When an O atom (bonded to 4 Zn; 3.06 Å from the defect) at an O vacancy holding one H (charge +1; as H on metal; the missing O was bonded to 4 Zn; nearest metals Zn at 1.7 Å, Zn at 2.0 Å, Zn at 2.4 Å, Zn at 2.6 Å and Zn at 3.4 Å) in amorphous In-Zn-O with In:Zn = 1:3 is calculated with HSE06 on r²SCAN geometries (remark: such values missed their lab check; a learned potential made the glass; includes a lasting rearrangement of the glass), the quadrupole coupling C_Q of ¹⁷O is -2.20 MHz.